DFT results

[HSE06] Pb5MgSe3Te3 [P3m1, trigonal]: density = 7.673 g/cm3, mean NN distance = 3.083 Å, a-axis lattice constant = 4.395 Å, c lattice constant = 21.73 Å, average distance from the Mg site to its 6 nearest neighbors = 2.892 Å
[M06-SX] CrTe5 [Cmcm] (remark: doubtful: the k-mesh, or the interpolation on it, may be too coarse): magnetic moment per atom = 0.38 μB per atom
[MS1] ZrTi5C4 [P3m1, trigonal]: electronic DOS in a window of about ±0.2 eV centered on the Fermi energy = 0.310 states/eV per atom
[OFR2] TiBi [P6_3/mmc, hexagonal], relaxed from P63/mmc: atomic volume = 23.0 Å³/atom
[LDA] SrZrTeO6 [P312, trigonal]: m_e* = 0.55 m0
[r2SCAN+SOC] LiLu2NbO6 [P2_1/c, monoclinic], (010) in-plane biaxial strain of +0.8%: atomic volume = 11.7 Å³/atom
[PET-MAD-S 1.6 (machine-learned potential)] Cd5Hg2Te7 [R3m, rhombohedral], (0001) in-plane biaxial strain of +1.5%: atomic volume = 35.9 Å³/atom
[PET-OMAD-S (machine-learned potential)] In2GaAlP4 [R3m], -1.6% biaxial strain in the (0001) plane: strain energy per atom = 5.567 meV per atom, average in-plane stress (σ_xx + σ_yy)/2 (tensile > 0) = -2.486 GPa
[PBEsol+DMFT] MnInSi [Pnma], on the lattice of MnAlSi: largest lasting magnetic moment of any d shell in the paramagnetic regime = 0.130 μB, largest instantaneous d-shell magnetic moment = 1.754 μB
[HSE06] MoPt5Cu4 [P4/mmm, tetragonal]: electronic DOS in a window of about ±0.2 eV centered on the Fermi energy = 0.445 states/eV per atom
[evGW0@r2SCAN] perovskite yttrium scandate, -3% uniaxial strain parallel to [001] (remark: doubtful: the step to a band edge, which was taken from another method's bands, may not hold here): calculated bandgap energy = 7.17 eV [observed: YScO3 (amorphous): band gap = 6.0 eV (film)]
[GLLB-SC] Ca2BiNbO6 [C2/m], -1% uniaxial strain along [010]: m_e* = 0.62 m0
[HSE06+D3] SnTeS4 [P2/m, monoclinic], [100], [010] shear strain component = +3%: mean NN distance = 2.578 Å, minimum first-shell coordination distance d_min of Sn = 2.565 Å, longest Sn bond length in the first coordination shell = 2.571 Å
[PBEsol] mercury(II) oxide (HgO) [P6_3mc, hexagonal] (remark: doubtful): 193 nm refractive index = 1.923, imaginary part of the refractive index at 193 nm = 0.922 [observed: HgO (montroydite, orthorhombic, Pnma): refractive index = 2.5 (at 589 nm, single value)]
[r2SCAN+rVV10] SnSiTe3 [P-31m, trigonal], (0001) in-plane biaxial strain of -0.75%: (0001) out-of-plane strain = 0.703 %
[PBEsol] FeCo2NiPd [P-1], P-1 order with 60% unlike pairs: electronic DOS in a window of about ±0.4 eV centered on the Fermi energy = 1.059 states/eV per atom, degree of spin polarisation around E_F = -57.22 %, highest spin magnetic moment among all atomic sites = 2.652 μB, relative energy taking the P-1 atomic ordering with 80% unlike-species pairs as zero = 10.18 meV per atom
[HSE06] LuBiO4 [P21/c]: a-axis lattice constant = 7.703 Å, cell length b = 5.377 Å, c lattice constant = 7.662 Å, density = 9.449 g/cm3, mean NN distance = 2.085 Å, angle β between the conventional lattice vectors a and c = 97.19 deg
[PET-OMat-S (machine-learned potential)] Ti4MoC2N3 [R3m, rhombohedral]: minimum optical phonon frequency ω_min at the Γ point (imaginary modes negative) = 107.8 cm-1
[PBEsol] In2Ga2STe5 [Cm, monoclinic]: electronic DOS in a window of about ±0.2 eV centered on the Fermi energy = 0.066 states/eV per atom
[PBEsol] TiSiC2 [P6_3mc, hexagonal], in the unit cell of HfSiC2 (remark: doubtful): harmonic average of the effective mass of holes over crystal directions = 1.696 m0
[MS2] Cd2SnGeAs4 [Fmm2]: electronic DOS in a window of about ±0.4 eV centered on the Fermi energy = 0.140 states/eV per atom
[RPA@PBEsol] Co2InGe [Fm-3m, cubic] (remark: doubtful: it includes the strain energy of another functional's geometry): heat of formation = 0.16 eV per atom
[PET-OMat-S (machine-learned potential)] LaCu4Sn2 [I4/mcm] (remark: without LO-TO splitting): maximum zone-center phonon frequency (no LO-TO splitting) = 228 cm-1
[LDA] BaYSe2F [P4/mmm, tetragonal]: m_e* = 0.29 m0
[HSE06] manganese(II) perrhenate (MnRe2O8) [P-3m1, trigonal], +1.5% equibiaxial strain in (0001), other strain components zero (remark: not the ground state): magnetic moment per atom = 0.45 μB per atom
[PET-OMat-S (machine-learned potential)] LaCu3As2 [P-3m1]: atomic volume = 17.5 Å³/atom
[HSE06+D3(BJ)] Ta2Sn2S7Se [P3m1, trigonal], external pressure of 2 GPa: calculated bandgap energy = 0.00 eV
[PBEsol+D3] KGaGeO4 [I-4, tetragonal]: m_e* = 0.44 m0
[PET-MAD-S 1.6+D3(BJ) (machine-learned potential)] PN2F5 [Immm]: atomic volume = 14.3 Å³/atom
[PBEsol] TiMo3Ge8 [Pm, monoclinic]: electronic DOS in a window of about ±0.4 eV centered on the Fermi energy = 0.414 states/eV per atom
[r²SCAN] V6MoFe [P4/mmm], +2.4% biaxial strain in the (001) plane: (001) out-of-plane strain = -2.004 %
[MS-B86bl] Ni2B3 [P6_3/mmc, hexagonal]: electronic DOS in a window of about ±0.2 eV centered on the Fermi energy = 0.397 states/eV per atom